Calculated properties

Calculations on ordered Cd0.5Zn0.5Se (space group P-4m2) with r²SCAN+rVV10 yield a dω_max/dP of 7.3 cm-1/GPa, a Grüneisen constant of the highest-frequency vibration of 2.17, a γ_min for phonon modes with ω ≥ 50 cm-1 of -2.4 and a modulus of volume elasticity of 60 GPa.